Simulation summary

Calculations on the reaction N-H* + BCl3 → N-BCl2* + HCl (first ligand exchange) on α-cristobalite SiO2(101) with NH2 at an areal density of 4.9 × 10¹⁴ cm⁻² (periodic cell with a 1.63 nm² cross section) with transition-state theory on r2SCAN+rVV10 (remark: this method missed its lab check on barriers; the products lie above the transition state; the surface is metastable, as it has a lower form) yield a log10(kf/s⁻¹) at 100 °C starting from the adsorbed pre-reaction complex of 5.1, a log10(kf/s⁻¹) at 200 °C starting from the adsorbed pre-reaction complex of 6.8, a log10(kf/s⁻¹) at 300 °C starting from the adsorbed pre-reaction complex of 7.9 and a log10(kf/s⁻¹) at 400 °C starting from the adsorbed pre-reaction complex of 8.6.